Computed values

- MgNi2Si2 (space group I4/mmm): DFT-r2SCAN lattice constant a 3.809 Å, lattice constant c 9.532 Å
- ordered Cd0.5Zn0.5O (space group P3m1, #156), V_Cd^0 center (site 1 of 3), 36-atom simulation cell: DFT-PBEsol (remark: doubtful: the moment doesn't fit the electron count, so bands are partly filled on this k-mesh) net spin moment of the cell 1.746 μB, largest spin moment on one atom 0.323 μB
- In2Ga2Te3S (space group Fmm2): MS1 volume 29.3 Å³/atom
- Zr5Ti2N7 (space group I4/mmm, #139), Nb_Ti center, doped with 10% niobium: DFT-PBEsol density of states within about 0.4 eV of the Fermi level 0.388 states/eV per atom
- MgCd2S2Se (space group Cm), neutral Mg interstitial, 36-atom cell, from the pure elements: DFT-HSE06 formation energy 1.40 eV
- La2Ni2O5 (space group P42/m), (110) surface, 9.3 Å film: PBEsol+U ionization potential 3.02 eV
- MgAl2GeO6(110) (space group C2/c, #15), film 12.5 angstroms in thickness: TASK electron affinity 2.99 eV
- V7Pt (space group Im-3m, #229), Ni_Pt center, 1/4 substitution: MS-PBEl (remark: doubtful: it includes the strain energy of another functional's geometry) substitution energy 1.76 eV